Simulation summary

CuAu-ordered AlGaAs<sub>2</sub> [No. 115], ruthenium on the gallium site, alloy with ordered site occupancies, growth conditions best suited to forming the defect, μ_Ru − μ_Ru(elemental) = -0.6 eV, μ_Ga − μ_Ga(elemental) = -0.53 eV; r2SCAN with HSE06 band edges (remark: the defect may not keep this charge in a larger cell; not checked against measurements); defect formation energy of the -3 charge state for E<sub>F</sub> at the valence band edge 8.30 eV
ZnInGaO4 [R3m], Er on In's site, in the growth that favours it most, with chemical potentials relative to the elements of -5.07 eV for Er and -0.02 eV for In; r2SCAN with HSE06 band edges (remark: the guest's 4f shell is frozen; not checked against measurements); defect formation energy of the 0 charge state for E<sub>F</sub> at the valence band edge 0.46 eV; formation energy (E<sub>F</sub> = E<sub>g</sub>/2) 0.46 eV
zinc-blende CdS [F-43m], interstitial Al, in the growth that favours it most, with chemical potentials relative to the elements of -0.84 eV for Al; r2SCAN with HSE06 band edges (remark: a lower state may be missing; the guest may have taken a host atom's site; not checked against measurements); defect formation energy of the +1 charge state for E<sub>F</sub> at the valence band edge 0.89 eV
bixbyite In2O3 [Ia-3], interstitial Pd, in the growth that favours it most, with chemical potentials relative to the elements of 0 eV for Pd; r2SCAN with HSE06 band edges (remark: a lower state may be missing; an unsure finite-size correction; not checked against measurements); defect formation energy of the +4 charge state for E<sub>F</sub> at the valence band edge -2.34 eV; defect formation energy of the +3 charge state for E<sub>F</sub> at the valence band edge -1.66 eV
4H-SiC, magnesium on the carbon site, Wyckoff site 2a, coordination number 4 with Si ligands, mean distance 1.89 Å, optimal growth conditions for this dopant, elemental-referenced chemical potentials -0.31 eV (Mg) and -0.59 eV (C); r2SCAN with HSE06 band edges (remark: not checked against measurements); defect formation energy of the +2 charge state for E<sub>F</sub> at the valence band edge 5.09 eV; defect formation energy of the +1 charge state for E<sub>F</sub> at the valence band edge 7.10 eV; defect formation energy of the 0 charge state for E<sub>F</sub> at the valence band edge 8.96 eV; defect formation energy of the -1 charge state for E<sub>F</sub> at the valence band edge 12.32 eV; defect formation energy of the -2 charge state for E<sub>F</sub> at the valence band edge 15.63 eV; formation energy (E<sub>F</sub> = E<sub>g</sub>/2) 8.23 eV
Si<sub>2</sub>ON<sub>2</sub> [No. 36], iridium on the silicon site, best-case growth conditions for incorporation, μ_Ir = -0.01 eV and μ_Si = -1.69 eV with the elemental standard states as zero; r2SCAN with HSE06 band edges (remark: not converged with the cell's size; not checked against measurements); defect formation energy of the +2 charge state for E<sub>F</sub> at the valence band edge 4.50 eV; defect formation energy of the +1 charge state for E<sub>F</sub> at the valence band edge 4.73 eV; defect formation energy of the 0 charge state for E<sub>F</sub> at the valence band edge 6.86 eV; defect formation energy of the -1 charge state for E<sub>F</sub> at the valence band edge 10.35 eV; defect formation energy of the -2 charge state for E<sub>F</sub> at the valence band edge 14.73 eV; formation energy (E<sub>F</sub> = E<sub>g</sub>/2) 6.86 eV
alpha-SnO, silver interstitial, best-case growth conditions for incorporation, μ_Ag = 0 eV with the elemental standard state as zero; r2SCAN+rVV10 with HSE06 band edges + a hydrogenic model with r2SCAN's band mass (remark: an unsure finite-size correction; a lower state may be missing; not checked against measurements); defect formation energy of the 0 charge state for E<sub>F</sub> at the valence band edge 2.36 eV
gamma-InSe [No. 160], fluorine interstitial, best-case growth conditions for incorporation, μ_F = -3.59 eV with the elemental standard state as zero; r2SCAN+rVV10 with HSE06 band edges + a hydrogenic model with r2SCAN's band mass (remark: a lower state may be missing; not checked against measurements); defect formation energy of the 0 charge state for E<sub>F</sub> at the valence band edge 0.94 eV
cristobalite-like GeSe<sub>2</sub> [No. 122], carbon interstitial, best-case growth conditions for incorporation, μ_C = 0 eV with the elemental standard state as zero; r2SCAN+rVV10 with HSE06 band edges (remark: a lower state may be missing; not checked against measurements); defect formation energy of the +2 charge state for E<sub>F</sub> at the valence band edge 2.30 eV; defect formation energy of the +1 charge state for E<sub>F</sub> at the valence band edge 2.53 eV; defect formation energy of the 0 charge state for E<sub>F</sub> at the valence band edge 2.97 eV; defect formation energy of the -1 charge state for E<sub>F</sub> at the valence band edge 4.82 eV; defect formation energy of the -2 charge state for E<sub>F</sub> at the valence band edge 6.92 eV; formation energy (E<sub>F</sub> = E<sub>g</sub>/2) 2.97 eV
hexagonal BN, fluorine on the nitrogen site, best-case growth conditions for incorporation, μ_F = -4.03 eV and μ_N = -2.81 eV with the elemental standard states as zero; r2SCAN+rVV10 with HSE06 band edges (remark: an unsure finite-size correction; not checked against measurements); defect formation energy of the +2 charge state for E<sub>F</sub> at the valence band edge 1.07 eV; defect formation energy of the -2 charge state for E<sub>F</sub> at the valence band edge 15.27 eV
monoclinic HfO<sub>2</sub>, silicon on the oxygen site, 4e Wyckoff site, 3 Hf + 1 O neighbours, mean distance 2.19 Å, chemical potentials set to the elemental phases; DFT-HSE06 (remark: not checked against measurements); defect formation energy of the -3 charge state for E<sub>F</sub> at the valence band edge 25.38 eV; defect formation energy of the -4 charge state for E<sub>F</sub> at the valence band edge 30.98 eV
Al<sub>3</sub>YN<sub>4</sub> [No. 8], hafnium on the aluminum site, ordered alloy structure, 2a position with 4 bonds to N averaging 1.95 Å in the host, growth conditions minimizing the defect formation energy, μ − μ(element) = -1.27 eV for Hf and -0.37 eV for Al; r2SCAN with HSE06 band edges (remark: the host itself is unstable; the chemical potentials are unsure; not checked against measurements); defect formation energy of the +1 charge state for E<sub>F</sub> at the valence band edge -2.18 eV; defect formation energy of the -1 charge state for E<sub>F</sub> at the valence band edge 5.44 eV; formation energy (E<sub>F</sub> = E<sub>g</sub>/2) -0.32 eV
C-type Y<sub>2</sub>O<sub>3</sub>, gold on the yttrium site, Wyckoff 24d, CN = 6 (O), d<sub>avg</sub> = 2.28 Å, optimal growth conditions for incorporation, μ_Au = μ_Au(element) + (0 eV), μ_Y = μ_Y(element) + (-8.04 eV); r2SCAN with HSE06 band edges + a polaron self-interaction correction (remark: not checked against measurements); defect formation energy of the +1 charge state for E<sub>F</sub> at the valence band edge 0.91 eV
wurtzite ZnO [P63mc], Pd on Zn's site, in the growth that favours it most, with chemical potentials relative to the elements of -0.08 eV for Pd and -2.18 eV for Zn; r2SCAN with HSE06 band edges (remark: the defect may not keep this charge in a larger cell; not checked against measurements); defect formation energy of the -2 charge state for E<sub>F</sub> at the valence band edge 7.87 eV
beta-MoSi2 [P6222], As on Si's site, in the growth that favours it most, with chemical potentials relative to the elements of -0.02 eV for As and -0.28 eV for Si; r2SCAN with HSE06 band edges (remark: an unsure finite-size correction; not checked against measurements); defect formation energy of the +1 charge state for E<sub>F</sub> at the valence band edge 1.10 eV; formation energy (E<sub>F</sub> = E<sub>g</sub>/2) 1.36 eV
trigonal Te, tungsten interstitial, best-case growth conditions for incorporation, μ_W = -0.34 eV with the elemental standard state as zero; r2SCAN+rVV10 with HSE06 band edges (remark: an unsure finite-size correction; a lower state may be missing; not checked against measurements); defect formation energy of the +3 charge state for E<sub>F</sub> at the valence band edge 2.44 eV; defect formation energy of the +2 charge state for E<sub>F</sub> at the valence band edge 2.58 eV; defect formation energy of the +1 charge state for E<sub>F</sub> at the valence band edge 2.84 eV; defect formation energy of the 0 charge state for E<sub>F</sub> at the valence band edge 3.20 eV; defect formation energy of the -1 charge state for E<sub>F</sub> at the valence band edge 3.80 eV; formation energy (E<sub>F</sub> = E<sub>g</sub>/2) 3.15 eV
α-Ga<sub>2</sub>O<sub>3</sub> [No. 167], nickel on the gallium site, best-case growth conditions for incorporation, μ_Ni = -1.69 eV and μ_Ga = -3.53 eV with the elemental standard states as zero; r2SCAN with HSE06 band edges (remark: a lower state may be missing; not checked against measurements); defect formation energy of the +3 charge state for E<sub>F</sub> at the valence band edge -0.70 eV
rutile TiO2 [P42/mnm], Nb on Ti's site, in the growth that favours it most, with chemical potentials relative to the elements of -1.17 eV for Nb and -2.73 eV for Ti; r2SCAN with HSE06 band edges + a polaron self-interaction correction (remark: not checked against measurements); defect formation energy of the 0 charge state for E<sub>F</sub> at the valence band edge 0.17 eV
alpha-Si<sub>3</sub>N<sub>4</sub>, antimony on the silicon site, Wyckoff position 6c, coordinated by 4 N at an average distance of 1.74 Å, most favourable growth conditions, Δμ_Sb = 0 eV and Δμ_Si = -1.6 eV relative to the elemental phases; r2SCAN with HSE06 band edges (remark: an unsure finite-size correction; not checked against measurements); defect formation energy of the -3 charge state for E<sub>F</sub> at the valence band edge 19.30 eV
rutile GeO<sub>2</sub> [No. 136], arsenic on the oxygen site, best-case growth conditions for incorporation, μ_As = -0.07 eV and μ_O = -2.7 eV with the elemental standard states as zero; r2SCAN with HSE06 band edges (remark: an unsure finite-size correction; not checked against measurements); defect formation energy of the +5 charge state for E<sub>F</sub> at the valence band edge -4.91 eV; defect formation energy of the +4 charge state for E<sub>F</sub> at the valence band edge -2.29 eV; defect formation energy of the +3 charge state for E<sub>F</sub> at the valence band edge -1.24 eV; formation energy (E<sub>F</sub> = E<sub>g</sub>/2) 4.39 eV
α-quartz SiO<sub>2</sub> [No. 154], germanium on the silicon site, best-case growth conditions for incorporation, μ_Ge = -3.25 eV and μ_Si = -6.86 eV with the elemental standard states as zero; r2SCAN with HSE06 band edges (remark: an unsure finite-size correction; not checked against measurements); defect formation energy of the -2 charge state for E<sub>F</sub> at the valence band edge 13.48 eV
HfSiO<sub>4</sub> [No. 141], ruthenium interstitial, μ<sub>i</sub> = μ<sub>i</sub>(pure element) for every species; DFT-HSE06 (remark: a lower state may be missing; a hybrid suits this metal reservoir poorly; not checked against measurements); defect formation energy of the 0 charge state for E<sub>F</sub> at the valence band edge 6.40 eV; defect formation energy of the -2 charge state for E<sub>F</sub> at the valence band edge 16.86 eV; defect formation energy of the -4 charge state for E<sub>F</sub> at the valence band edge 30.28 eV
alpha-GeSe [Pnma], Ru on Ge's site, in the growth that favours it most, with chemical potentials relative to the elements of -0.87 eV for Ru and 0 eV for Ge; r2SCAN+rVV10 with HSE06 band edges (remark: the defect may not keep this charge in a larger cell; not checked against measurements); defect formation energy of the +2 charge state for E<sub>F</sub> at the valence band edge 2.43 eV
InAl7N8 [Cm], Y on Al's site, an ordered alloy, on the 2a site with 4 N neighbours at a mean 1.91 Å, with chemical potentials relative to the elements of -3.73 eV for Y and -3.06 eV for Al; r2SCAN with HSE06 band edges (remark: not converged with the cell's size; not checked against measurements); defect formation energy of the +1 charge state for E<sub>F</sub> at the valence band edge 1.28 eV; defect formation energy of the 0 charge state for E<sub>F</sub> at the valence band edge 1.56 eV; defect formation energy of the -1 charge state for E<sub>F</sub> at the valence band edge 6.86 eV